Simulation summary

SevenNet-0 (machine-learned potential) predicts that ZrReSi [P$\bar{6}$2m, no. 189] has an average volume per atom of 16.3 A^3/atom.